DFT results

formula; symmetry; case; theory; result
HfTi2N3; Immm; +2.4% uniaxial strain along [100]; DFT (PBE); "longest Ti bond length in the first coordination shell 2.230 Å; average strain perpendicular to the loading direction -0.553 %"
Ti₄VCN₄; No. 71; biaxial ε∥ = -1%, (001) plane; DFT (r2SCAN); "longest Ti bond length in the first coordination shell 2.145 Å; perpendicular strain ε⊥ along the (001) normal 0.612 %"
La3TiAl2O9; Cmmm; -0.8% biaxial strain in the (001) plane; DFT (r2SCAN); "longest Ti bond length in the first coordination shell 1.977 Å; perpendicular strain ε⊥ along the (001) normal 0.635 %"
TiNbRu4IrAl3; Amm2; -1.5% biaxial strain in the (100) plane; DFT (r2SCAN); "longest Ti bond length in the first coordination shell 3.201 Å; perpendicular strain ε⊥ along the (100) normal 1.327 %"
ordered Hf₀.₅Ti₀.₅Si; No. 26; biaxial ε∥ = -0.75%, (001) plane; DFT (PBE); "longest Ti bond length in the first coordination shell 2.822 Å; perpendicular strain ε⊥ along the (001) normal 0.667 %"
Sr₃ZrHfTiO₉; No. 38; biaxial ε∥ = +1.5%, (100) plane; DFT (r2SCAN); "longest Ti bond length in the first coordination shell 2.015 Å; perpendicular strain ε⊥ along the (100) normal -0.861 %"
ordered Ba₀.₅Sr₀.₅TiO₃; No. 38; biaxial ε∥ = -0.5%, (010) plane; DFT (PBEsol); "longest Ti bond length in the first coordination shell 2.069 Å; perpendicular strain ε⊥ along the (010) normal 0.256 %"
TiPtSi₂; No. 11; biaxial ε∥ = +2.25%, (001) plane; DFT (PBEsol); "longest Ti bond length in the first coordination shell 2.992 Å; perpendicular strain ε⊥ along the (001) normal -2.149 %"
CaPbTi₂O₅S; No. 38; -; DFT (PBE); longest Ti bond length in the first coordination shell 1.953 Å
ordered Hf₀.₅Ti₀.₅GeSi; No. 5; +1.6% uniaxial deformation along [001]; DFT (r2SCAN); "longest Ti bond length in the first coordination shell 3.374 Å; average strain perpendicular to the loading direction -0.292 %"
FeB-type TiSi; -; -; DFT (LDA); longest Ti bond length in the first coordination shell 2.725 Å
TiSiO₄; No. 65; biaxial ε∥ = +1%, (001) plane; DFT (PBE); "longest Ti bond length in the first coordination shell 2.047 Å; perpendicular strain ε⊥ along the (001) normal -0.542 %"
TiO₂(B); -; biaxial ε∥ = +3%, (001) plane; DFT (PBEsol); "longest Ti bond length in the first coordination shell 2.157 Å; perpendicular strain ε⊥ along the (001) normal -2.071 %"
HfTi₂V₃N₆; No. 12; -1% uniaxial deformation along [001]; DFT (r2SCAN); "longest Ti bond length in the first coordination shell 2.143 Å; average strain perpendicular to the loading direction 0.204 %"
WTiO₄; No. 31; biaxial ε∥ = -2%, (001) plane; DFT (r2SCAN); "longest Ti bond length in the first coordination shell 2.054 Å; perpendicular strain ε⊥ along the (001) normal 2.386 %"
ordered TiSi₀.₆₂₅Ge₀.₃₇₅; No. 6; +2% uniaxial deformation along [010]; DFT (PBE); "longest Ti bond length in the first coordination shell 3.077 Å; average strain perpendicular to the loading direction -1.176 %"